Relaxed structures from a DFT study of P on Si's site next to a vacancy of O in ZrSiO4 (I41/amd)

They can include metastable forms and reference structures, such as a clean host or a free molecule. Learned potentials proposed many of the starting structures, and made any amorphous part.

A periodic cell (O119PSi29Zr30, net moment 1 μB), relaxed in r2SCAN:
179
Lattice="-9.9343 3.3114 -8.9818 3.3114 9.9343 8.9818 9.9343 -3.3114 -8.9818" pbc="T T T"
O 0.01 1.217 -16.051
Si 0.005 0.003 -14.975
O 1.22 3.31 -14.541
O 1.218 0.004 -13.897
Zr 3.31 -0.003 -13.471
Si -0.006 3.312 -13.476
O 3.313 2.093 -13.046
O -0.018 2.1 -12.394
O 0.001 4.532 -12.404
Zr -0.004 0.003 -11.978
P -3.311 3.093 -11.966
Si 3.312 3.312 -11.973
O 2.089 0.002 -11.556
O 4.526 -0.003 -11.553
O 2.095 6.622 -11.551
O 2.092 3.315 -10.902
O 4.53 3.313 -10.898
O -4.497 3.393 -10.892
O -2.125 3.393 -10.893
Si 3.307 0 -10.481
Zr -6.618 3.316 -10.483
Zr -0.003 3.316 -10.484
Si 3.313 6.622 -10.477
O 6.622 -1.222 -10.075
O -0.005 1.223 -10.056
O 6.621 1.217 -10.065
O 0.007 5.407 -10.055
O -3.312 1.24 -9.41
O 3.305 1.219 -9.409
O -3.311 5.418 -9.372
O 3.315 5.404 -9.403
O 3.31 7.841 -9.405
Si -0.003 0.003 -8.984
Si 6.621 -0.007 -9
Zr -3.311 3.333 -8.962
Zr 3.313 3.309 -8.978
Si 0.001 6.623 -8.979
O -7.839 3.309 -8.561
O -5.403 3.314 -8.559
O -1.217 3.313 -8.56
O 1.221 3.311 -8.557
O 5.407 3.3 -8.543
O 1.216 0.001 -7.91
O 5.39 -0.019 -7.947
O 7.853 -0.018 -7.947
O -1.217 6.621 -7.906
O 1.221 6.619 -7.908
O 5.406 6.626 -7.91
Zr 3.311 -0.003 -7.488
Si -6.623 3.312 -7.485
Si 0.002 3.309 -7.486
Si 6.623 3.315 -7.463
Zr -3.312 6.63 -7.479
Zr 3.313 6.622 -7.483
O -3.31 2.094 -7.054
O 3.315 2.089 -7.056
O 3.319 4.527 -7.056
O 3.312 8.715 -7.06
O -3.311 4.532 -7.048
O 6.622 -2.118 -6.372
O -0.001 2.091 -6.413
O 6.623 2.123 -6.353
O -6.622 4.53 -6.411
O 0 4.526 -6.411
O 6.622 4.542 -6.403
O 0 8.702 -6.419
Zr 0 -0.001 -5.988
Zr 6.622 0 -6.039
Si -3.311 3.31 -5.98
Si 3.317 3.308 -5.984
Zr -6.625 6.624 -5.986
Zr 0 6.613 -5.986
Zr 6.624 6.621 -5.987
O 2.09 -0.002 -5.56
O 4.528 -0.022 -5.57
O 8.717 -0.021 -5.571
O -4.531 6.628 -5.561
O -2.093 6.626 -5.561
O 2.092 6.62 -5.563
O 4.53 6.623 -5.562
O -4.531 3.31 -4.911
O -2.092 3.311 -4.911
O 2.096 3.312 -4.914
O 4.534 3.301 -4.905
O 8.712 3.306 -4.908
O -2.096 9.947 -4.924
O 2.093 9.947 -4.924
Si 3.316 0 -4.494
Zr 0.002 3.309 -4.489
Zr 6.623 3.288 -4.464
Si -3.312 6.626 -4.488
Si 3.311 6.622 -4.491
Zr -0.001 9.922 -4.533
O -0.002 1.218 -4.066
O -0.003 5.403 -4.064
O 6.623 5.383 -4.06
O -6.62 7.843 -4.064
O -0.002 7.839 -4.067
O 6.622 7.829 -4.068
O 6.623 1.027 -3.989
O -3.31 1.215 -3.423
O 3.309 1.22 -3.421
O -3.313 5.407 -3.417
O 3.313 5.404 -3.417
O 9.933 5.401 -3.418
O -3.308 7.845 -3.416
O 3.306 7.843 -3.42
Si 0.001 0 -2.993
Zr -3.312 3.311 -2.997
Zr 3.309 3.31 -2.991
Zr 9.938 3.309 -2.992
Si -0.003 6.623 -2.992
Si 6.622 6.61 -2.995
Zr -3.31 9.937 -2.993
O -1.217 3.313 -2.569
O 1.218 3.316 -2.573
O 5.409 3.286 -2.567
O 7.839 3.285 -2.568
O -5.403 9.937 -2.567
O -1.22 9.972 -2.589
O 1.217 9.972 -2.59
O 1.221 0.001 -1.922
O -1.221 6.625 -1.916
O 1.217 6.625 -1.921
O 5.402 6.618 -1.924
O 7.841 6.618 -1.922
Si 0.002 3.316 -1.497
Si 6.624 3.299 -1.489
Zr -3.313 6.621 -1.49
Zr 3.309 6.624 -1.498
Zr 9.934 6.623 -1.5
Si -0.001 9.966 -1.514
O 3.305 2.097 -1.072
O 3.313 4.531 -1.073
O 9.931 4.531 -1.07
O -3.307 8.717 -1.07
O 3.306 8.72 -1.077
O -3.305 11.156 -1.074
O 0.012 2.094 -0.43
O 0.005 4.536 -0.426
O 6.624 4.533 -0.432
O -0.002 8.736 -0.444
O 6.609 8.712 -0.432
Zr 0.003 0.002 -0.002
Si 3.31 3.314 0.002
Zr -0.003 6.632 -0.002
Zr 6.619 6.624 -0.004
Si -3.309 9.938 0
O -2.096 6.614 0.438
O 2.088 6.627 0.424
O 4.525 6.622 0.421
O 8.714 6.632 0.429
O 11.152 6.632 0.429
O 2.092 3.316 1.076
O 4.528 3.315 1.076
O -2.091 9.939 1.073
O 2.09 9.936 1.07
Zr -0.002 3.312 1.494
Si 3.308 6.624 1.496
Si 9.934 6.62 1.5
Zr 0 9.939 1.49
O -0.005 5.405 1.923
O 6.62 5.407 1.92
O -0.007 7.843 1.917
O 6.61 7.841 1.913
O 3.309 5.406 2.571
O 3.31 7.842 2.569
O -3.311 12.029 2.571
Si -0.006 6.625 2.994
Si 6.616 6.628 2.99
O -1.219 9.931 3.417
O 1.219 9.929 3.415
O 1.215 6.628 4.066
O 5.402 6.628 4.068
Zr 3.309 6.624 4.491
Si 0.001 9.93 4.488
O 3.311 8.715 4.916
O 6.64 8.722 5.57
O 2.094 9.932 7.062
